Simulation summary

Compound; Symmetry; System; Theory; Remark; Result
ordered Cu6In0.5Ga0.5Sn; P-6m2; -; AM05; -; density of states within about 0.4 eV of the Fermi level 0.288 states/eV per atom
(110) AgAuMgTi surface; F-43m; 6.8-Å-thick slab; GAM; -; work function 3.93 eV
CaIr2Zn4; I4/mmm; -; DFT-PBEsol; -; "elastic constant C33 263.8 GPa; elastic constant C44 47.88 GPa; Poisson's ratio (Hill average) 0.334; longitudinal speed of sound in a polycrystal 4.525 km/s; transverse speed of sound in a polycrystal 2.262 km/s; elastic Debye temperature 303.7 K"
(100) FeNiPt2 surface; I-4m2; 3.7-Å-thick slab; r²SCAN+rVV10; -; "density of states within about 0.2 eV of the Fermi level 0.875 states/eV per atom; largest spin moment on one atom 3.457 μB"
HfTe6TiZr; P3m1; neutral missing Hf atom, 36-atom simulation cell, with respect to the elemental phases; HSE06+D3(BJ); doubtful: it includes the strain energy of another functional's geometry; defect formation energy 5.70 eV
(11-20) CCrMoN surface; P3m1; 4.2-Å-thick slab; DFT (LDA); doubtful: it includes the strain energy of another functional's geometry; surface energy 3.19 J/m2
In2GeTe; I-42d; (110) surface, 6.8 Å film; DFT-PBEsol; -; surface energy 0.45 J/m2
MgTiIrPt; I-4m2; -; DFT-PBEsol; -; lowest optical phonon at the zone centre (negative if imaginary) 121.9 cm⁻¹
LiCu2Si; Fm-3m; (110) surface, 8.0 Å film; DFT-HSE06; -; density of states within about 0.2 eV of the Fermi level 0.255 states/eV per atom
CoMo15; Pm-3m; Ta incorporated on the Mo sublattice (site 4 of 4), substituted fraction x = 1/30; DFT-PBEsol; -; "density of states within about 0.4 eV of the Fermi level 0.771 states/eV per atom; spin polarisation near the Fermi level -3.20 %; net spin moment of the cell 3.277 μB; largest spin moment on one atom 1.299 μB"
MnN2Ni; I-42d; Fe incorporated on the Ni sublattice, substituted fraction x = 1/8; DFT-r2SCAN; -; substitution energy -0.35 eV
Au4Cu4Sn; I4/m; -; DFT-PBEsol; without LO-TO splitting; top optical phonon 239 cm-1
ordered Hf0.5Zr0.5V2; F-43m; neutral missing Hf atom, periodic cell with 24 atoms; mBEEF; -; density of states within about 0.4 eV of the Fermi level 1.352 states/eV per atom
Ga4Al4Se7S; P3m1; neutral Al vacancy (site 2 of 4), 48-atom cell; rVV10; doubtful: the moment doesn't fit the electron count, so bands are partly filled on this k-mesh; computed gap between filled and empty levels 0.000 eV
Sr2Ni3RuGe4; C222; -; DFT-HSE06; doubtful: the cell and its end members may not have kept one structure; energy of mixing from SrRu2Ge2 and SrNi2Ge2 in the I4/mmm structure -7.271 meV/atom
FeGeHf; I4/mmm; -; mBEEF; -; net moment 0.60 μB/atom